{"compound": "interstitial O near SiO₂ on the (0001)/(000-1) faces of 4H-SiC, model 3", "system": "interface 1 of SiO₂ on Si-face 4H-SiC (0001), 4.6 Å into the 4H-SiC, coordinated by 1 C and 1 Si in charge state 0 and by 3 Si in charge state -2", "method": "HISS", "remark": "one site in one model; shallow levels aren't counted", "equilibrium charge state for EF = E_VBM of 4H-SiC [e]": 0.00, "stable defect charge in the n-type limit (EF = E_CBM) of 4H-SiC [e]": -2}